Calculated properties

intermediate, oxidation of Si-Si in SiH(SiH<sub>3</sub>)<sub>2</sub>-SiH<sub>3</sub> by H<sub>2</sub>O<sub>2</sub> (aq), cluster model of Si, 4 further explicit waters, etchant at 1 mol/L, multistep oxidation; at this point: with the bond whole by B3LYP-D4/C-PCM → distance between the central Si and the leaving Si 2.353 Å
third transition state in the aqueous cleavage of the Si-Si bond of SiF3-SiH3 (a cluster model of silicon) by HF2⁻ with NH4⁺, 3 further explicit waters, etchant at 1 mol/L, its parts already together, associative path; at this point: Si-Si breaks and H transfer by B3LYP-D4/C-PCM → distance between the central Si and the leaving Si 3.194 Å, imaginary-mode frequency ν<sub>i</sub> (magnitude) 125 cm-1
the first intermediate in the aqueous cleavage of the Si-Si bond of Si(SiH3)F2-SiH3 (a cluster model of silicon) by HF2⁻, 4 further explicit waters, etchant at 1 mol/L, associative path; at this point: adduct by B3LYP-D4/C-PCM → distance between the central Si and the leaving Si 2.354 Å
first transition state in the aqueous cleavage of the Si-Si bond of Si(OH)3-SiH2CH3 (a cluster model of carbon-doped silicon) by HF2⁻, 3 further explicit waters, etchant at 1 mol/L, associative path; at this point: Si-F forms and H transfer by B3LYP-D4/C-PCM → distance between the central Si and the leaving Si 2.328 Å, imaginary-mode frequency ν<sub>i</sub> (magnitude) 150 cm-1, length of the forming Si–F bond 2.317 Å, ∠(forming bond, bond to LG) 76 °
the first transition state in the aqueous cleavage of the Si-Si bond of Si(SiH3)(OH)2-SiH3 (a cluster model of silicon) by OH⁻, 1 further explicit water, etchant at 1 mol/L, associative path; at this point: Si-O forms and 2 H transfers by B3LYP-D4/C-PCM → distance between the central Si and the leaving Si 2.350 Å, imaginary-mode frequency ν<sub>i</sub> (magnitude) 187 cm-1, length of the forming Si–O bond 2.714 Å, ∠(forming bond, bond to LG) 74 °
first transition state in the aqueous oxidation of the Si-Si bond of Si(OH)3-Si(SiH3)(GeH3)2 (a cluster model of SiGe) by HO2⁻, 3 further explicit waters, etchant at 1 mol/L, multistep oxidation; at this point: Si-O forms and H transfer by B3LYP-D4/C-PCM → distance between the central Si and the leaving Si 2.342 Å, imaginary-mode frequency ν<sub>i</sub> (magnitude) 108 cm-1, length of the forming Si–O bond 2.287 Å, ∠(forming bond, bond to LG) 77 °